DFT results

A neutral Ga-on-Sb antisite (site 3 of 3) in Ga8P3As2Sb3 (P3m1) (48-atom cell, from the pure elements) was studied in rev-vdW-DF2 (remark: doubtful: it includes the strain energy of another functional's geometry), where its formation enthalpy equals 0.19 eV.
Within WC, a (010) surface slab of CuPdCa3 (~8 Å thick, indexed on the ordered crystal's axes, outermost Ca replaced by Sr) is found to have an E_vac − EF of 1.75 eV.
An atomically thin sheet of ordered AgBr0.5Cl1.5 (Pm) (2-layer-thick film) was studied in r2SCAN+D3(BJ), where its mean nearest-neighbor separation equals 2.488 Å, its separation of the outermost nuclei along the surface normal equals 8.691 Å and its average interlayer distance d equals 5.600 Å.
ordered MoS1.5Se0.5 (Pmc21) was studied in HSE06+D3, where its calculated minimum direct energy gap equals 2.002 eV.
Pt4Fe (I4/m) was studied in MACE-MPA-0 (machine-learned potential), where its arithmetic mean of the Voigt and Reuss shear moduli equals 85.15 GPa, its VRH Young's modulus equals 228.6 GPa, its elastic tensor component C11 equals 337.0 GPa, its elastic tensor component C12 equals 180.2 GPa, its elastic tensor component C13 equals 206.7 GPa and its elastic tensor component C33 equals 313.8 GPa.
A neutral scandium vacancy defect in CoRu3Sc4 (I4/mmm) (pure-element reservoirs, 32-atom supercell) was studied in HSE06 (remark: doubtful: it includes the strain energy of another functional's geometry), where its formation enthalpy equals 5.63 eV.
A neutral Pt-on-Sc antisite in Sc2Pt3CuSi4 (P-4m2) (40-atom cell, from the pure elements) was studied in HSE06 (remark: doubtful: it includes the strain energy of another functional's geometry), where its formation enthalpy equals 2.37 eV.
Within r2SCAN, SnZn14Pt20Mg5 (I4/m) is found to have a lattice parameter along the a axis of 9.091 Å and a unit-cell edge length c of 14.16 Å.
Within PET-OMat-S (machine-learned potential), a (100)-oriented surface of NiTlO3 (Pnma) (8.0 Å slab) is found to have a surface formation energy of 0.92 J/m2.
Within PET-OMat-S (machine-learned potential), substitutional silver on the nickel site (next to 4 Co and 8 Ni) in CuNi6Co (P4/mmm) (1 in every 24 substituted) is found to have a substitution energy E_sub of 1.29 eV.
Within rev-vdW-DF2, a (110)-oriented surface of Pd2Pt3 (I4/mmm) (7.8 Å slab) is found to have an E_vac − EF of 5.63 eV.
ordered Ir2Si0.25Ge0.75 (Pm) was studied in HSE06, where its E_f equals -0.33 eV/atom.